DFT results

We ran HSE06 on r²SCAN geometries on heavily Br-doped In<sub>2</sub>O<sub>3</sub> (Ia-3) with 2.08% substitution on the O sublattice (9.5×10²⁰ cm⁻³) (periodic array of neutral dopants, at the undoped r2SCAN lattice, no spin-orbit coupling) (remark: not checked against measurements) and found that its rigid-band E<sub>F</sub> − E<sub>CBM</sub> of the pure host at equal electron concentration is 1.201 eV and its rigid-band DOS at E<sub>F</sub> of the host at the same n-type carrier concentration is 1.5e+21 per eV per cm³. When heavily doped β-Ga<sub>2</sub>O<sub>3</sub> (C2/m) in which P occupies 1.67% of the Ga positions (N_P = 6.3×10²⁰ cm⁻³) (periodic array of neutral dopants, site beside 4 O, at the undoped r2SCAN lattice, site symmetry m, no spin-orbit coupling) is calculated with LAK on r²SCAN geometries (remark: not checked against measurements), the electron Fermi energy (E<sub>F</sub> − E<sub>c</sub>) with the donors replaced by host atoms and their electrons compensated by jellium is 1.194 eV. We ran r²SCAN on InGaZnO4 (R3m) with Nb on 4% of the Ga sites (4.9×10²⁰ cm⁻³) (crystal with Ga and Zn in separate layers, periodic array of neutral dopants, at the undoped r2SCAN lattice, site symmetry m, no spin-orbit coupling) (remark: not checked against measurements) and found that its rigid-band E<sub>F</sub> − E<sub>CBM</sub> of the pure host at equal electron concentration is 1.135 eV and its rigid-band DOS at E<sub>F</sub> of the host at the same n-type carrier concentration is 1.7e+21 per eV per cm³. When the P-4m2 phase of Si<sub>3</sub>Ge with arsenic substituted for 0.521% of its silicon atoms (1.9×10²⁰ dopants per cm³) (ordered alloy, periodic array of neutral dopants, site beside 2 Si and 2 Ge, at the undoped r2SCAN lattice, site symmetry mm2, no spin-orbit coupling) is calculated with LAK on r²SCAN geometries (remark: not checked against measurements; another form is close in energy, and other methods may prefer it; the sampled k-points may miss some valleys), the Fermi energy E<sub>F</sub> above the conduction-band minimum (CBM) is 0.194 eV. We ran TASK on r²SCAN geometries on heavily tin-doped InN (P63mc, 6.25% of the indium replaced, 2.0×10²¹ dopant atoms/cm³) (periodic array of neutral dopants, at the undoped r2SCAN lattice, no spin-orbit coupling) (remark: not checked against measurements) and found that its electron Fermi energy (E<sub>F</sub> − E<sub>c</sub>) with the donors replaced by host atoms and their electrons compensated by jellium is 2.095 eV. We ran HSE06 on r²SCAN geometries on Se-doped cubic BN (F-43m) with 6.25% of the N sites substituted (5.3×10²¹ cm⁻³) (periodic array of neutral dopants, at the undoped r2SCAN lattice, no spin-orbit coupling) (remark: not checked against measurements; the Fermi level is uncertain) and found that its Fermi energy E<sub>F</sub> above the conduction-band minimum (CBM) is 1.054 eV. When Mo-substituted Zn<sub>2</sub>SnO<sub>4</sub> (P<sub>4122</sub>) (3.12% Zn-site substitution, [Mo] = 7.7×10²⁰ cm⁻³) (periodic array of neutral dopants, site beside 6 O, at the undoped r2SCAN lattice, no spin-orbit coupling) is calculated with TASK on r²SCAN geometries (remark: not checked against measurements), the rigid-band E<sub>F</sub> − E<sub>CBM</sub> of the pure host at equal electron concentration is 0.888 eV and the rigid-band DOS at E<sub>F</sub> of the host at the same n-type carrier concentration is 1.6e+21 per eV per cm³. We ran HSE06 on r²SCAN geometries on AlP (F-43m) with S on 6.25% of the P sites (1.5×10²¹ cm⁻³) (periodic array of neutral dopants, at the undoped r2SCAN lattice, no spin-orbit coupling) (remark: not checked against measurements) and found that its electron Fermi energy (E<sub>F</sub> − E<sub>c</sub>) with the donors replaced by host atoms and their electrons compensated by jellium is 0.548 eV.